DFT results

## zinc blende GaP [F-43m], sodium dopant on a gallium site
r2SCAN with HSE06 band edges + a polaron self-interaction correction results
remark: may be too deep
(-1/-2) thermodynamic transition level above the valence band edge: 0.99 eV
(-1/-2) thermodynamic transition level below the conduction band edge: 1.27 eV

## P substituting for S in free-standing monolayer 2H-WS2
r2SCAN+rVV10 with spin–orbit coupling results
remark: a carrier spreads over the cell; such values missed their lab check
acceptor ionization energy (0/-1): 0.38 eV
(0/-1) thermodynamic transition level below the conduction band edge: 1.33 eV
vacuum-aligned ε(0/-1): -5.34 eV

## beta-N4Si3, nitrogen-on-silicon antisite defect, net spin 0 μB at charge +1 and 1 μB at charge 0
HISS results
remark: this method missed its lab check
(+1/0) thermodynamic transition level above the valence band edge: 1.55 eV
donor ionization energy (+1/0): 5.07 eV

## ferroelectric LiNbO3 [R3c], F on O's site
r2SCAN with HSE06 band edges + a polaron self-interaction correction results
remark: the host's gap is unsure; this method missed its lab check
(+1/0) thermodynamic transition level above the valence band edge: 4.33 eV
donor ionization energy (+1/0): 0.70 eV

## diamond cubic Si [Fd-3m], substitutional platinum impurity, net spin 0 μB at charge 0 and 1 μB at charge -1
DFT-HSE06 results
remark: the spin is unsure
acceptor ionization energy (0/-1): 0.89 eV
(0/-1) thermodynamic transition level below the conduction band edge: 0.25 eV
lab value: Si (Fd-3m): defect level above the valence band 0.42 eV (for Pt, acceptor, lower of two levels), defect level below the conduction band 0.25 eV (for Pt, acceptor, deep)

## zinc blende InP, bismuth dopant on an indium site
DFT-HSE06 results
remark: spin-orbit coupling matters here, and is left out
(+2/+1) thermodynamic transition level above the valence band edge: 0.31 eV
(+2/+1) thermodynamic transition level below the conduction band edge: 1.11 eV
(+1/0) thermodynamic transition level above the valence band edge: 0.79 eV
donor ionization energy (+1/0): 0.62 eV

## wurtzite AlN, molybdenum dopant on an aluminum site
r2SCAN with HSE06 band edges results
remark: less sure for a partly filled d or f shell; the host's gap may be too narrow
(+2/+1) thermodynamic transition level above the valence band edge: 1.80 eV
(+2/+1) thermodynamic transition level below the conduction band edge: 3.80 eV
(+1/0) thermodynamic transition level above the valence band edge: 3.94 eV
donor ionization energy (+1/0): 1.66 eV
acceptor ionization energy (0/-1): 4.43 eV
(0/-1) thermodynamic transition level below the conduction band edge: 1.17 eV

## H adsorbed on free-standing monolayer 1T-HfSe2
r2SCAN+rVV10 with spin–orbit coupling results
remark: the same atoms are lower as another defect; such values missed their lab check
(+1/-1) thermodynamic transition level above the valence band edge: 0.62 eV
(+1/-1) thermodynamic transition level below the conduction band edge: 0.16 eV
vacuum-aligned ε(+1/-1): -5.09 eV